First-principles data

transition-state theory on ωB97M-V//r²SCAN+rVV10 predicts that the reaction O-Ni(iPr-amd)* + H2S → O-Ni(SH)* + HiPr-amd (co-reactant's ligand exchange; following O-H* + Ni(iPr-amd)2 → O-Ni(iPr-amd)* + HiPr-amd; the grafted Ni is bonded to one O and one OH of the surface; iPr-amd = N,N'-diisopropylacetamidinato) on low-cristobalite SiO2(101) with 4.9 single silanol groups per square nanometre (1.63 nm² surface cell) (remark: r2SCAN+rVV10 missed its lab check on barriers; a lower path may exist; a spin crossing wasn't calculated; the reference surface isn't in its lowest form; the reference surface relaxed to a lower form) has a log10 of the rate coefficient in s⁻¹ for crossing the barrier out of the adsorbed state at 300 °C of 5.2 and a log10 of the rate coefficient in s⁻¹ for crossing the barrier out of the adsorbed state at 400 °C of 6.2.
transition-state theory on r²SCAN+rVV10 predicts that the reaction AlMe2* → AlMe* + Me* (further dissociation; following AlMe3 → AlMe2* + Me*; the grafted Al is bonded to three N and one Si of the surface) on bare β-Si3N4(0001) (1.50 nm² supercell) (remark: not checked against measurements; a ligand had already left the adsorbed group, unlike in the equation; a lower path may exist; the starting fragment isn't quite the equation's) has a log₁₀ k at 100 °C (barrier crossing, k in s⁻¹) of -3.6, a log₁₀ k at 200 °C (barrier crossing, k in s⁻¹) of -0.2, a log₁₀ k at 300 °C (barrier crossing, k in s⁻¹) of 1.9 and a log₁₀ k at 400 °C (barrier crossing, k in s⁻¹) of 3.5.